DFT results

formula; case; theory; remark; result
C_O + H near the interface of amorphous Al₂O₃ on amorphous InGaZn₄O₇; a-InGaZn₄O₇ side of interface 1, d = 1.9 Å; r2SCAN; "one site in one model; includes a wider rearrangement of the stack; the passivant doesn't stay bonded at the defect; not checked against measurements"; "binding energy of H relative to a free H atom (positive if bound), charge state +4 before and after binding 1.51 eV; binding energy of H relative to a free H atom (positive if bound), charge state 0 before and after binding 3.65 eV"
V_O with added H near the a-HfO₂/a-SiO₂ interface; a-SiO₂ side of interface 1, d = 5.5 Å; r2SCAN; "one site in one model; not checked against measurements"; "binding energy of H relative to a free H atom (positive if bound), charge state +1 before and after binding 3.87 eV; binding energy of H relative to a free H atom (positive if bound), charge state 0 before and after binding 0.42 eV; hydrogen binding energy (positive when bound, relative to the free atom) for E_F at the top of the valence band of amorphous HfO₂ 2.73 eV; hydrogen binding energy (positive when bound, relative to the free atom) for a midgap Fermi level in amorphous HfO₂ 1.76 eV"
P on Si's site with added H near the interface of nitrided SiO2 on the polar faces of 4H-SiC; Si-face 4H-SiC(0001)/nitrided SiO₂ interface 1, 3.3 Å on the 4H-SiC side; HISS; "one site in one model; not checked against measurements"; "binding energy of H relative to a free H atom (positive if bound), charge state +1 before and after binding 0.63 eV; E_b vs. free H atom (E_F = E_v + E_g/2 in 4H-SiC, > 0 if bound) 0.63 eV"
N_O + H near the interface of amorphous Al₂O₃ on amorphous InGaZnO₄; a-InGaZnO₄ side of interface 2, d = 0.6 Å; HISS; "one site in one model; includes a wider rearrangement of the stack; an unsure charge correction; the passivant doesn't stay bonded at the defect; not checked against measurements"; "binding energy of H relative to a free H atom (positive if bound), charge state +3 before and after binding 3.77 eV; binding energy of H relative to a free H atom (positive if bound), charge state +2 before and after binding 4.48 eV"
an N vacancy with added H near the interface of Si3N4 on the polar faces of GaN; 1.4 Å into the amorphous Si3N4 from interface 2, the N face, (000-1), of GaN against Si3N4; r2SCAN; "one site in one model; the passivant doesn't stay bonded at the defect; not checked against measurements"; binding energy of H relative to a free H atom (positive if bound), charge state +1 before and after binding 1.50 eV
C_O + H near the interface of amorphous SiO₂ on amorphous InGaZnO₄; a-InGaZnO₄ side of interface 1, d = 4.0 Å; r2SCAN; "one site in one model; includes a wider rearrangement of the stack; an unsure charge correction; the passivant doesn't stay bonded at the defect; not checked against measurements"; "hydrogen binding energy (positive when bound, relative to the free atom) for E_F at the top of the valence band of amorphous InGaZnO₄ 5.14 eV; hydrogen binding energy (positive when bound, relative to the free atom) for a midgap Fermi level in amorphous InGaZnO₄ 4.39 eV; E_b(H) at E_F = E_C of a-InGaZnO₄ (vs. free H atom, E_b > 0 means bound) 3.44 eV"